{"formula": "NaBa7W8O32", "sg": "I-4", "xc": "B3LYP", "magnetization M [μB/atom]": 0.0}
{"formula": "tetragonal Cr3Al24Ca16TeO64", "sg": "I-4", "xc": "r²SCAN", "magnetization M [μB/atom]": 0.0}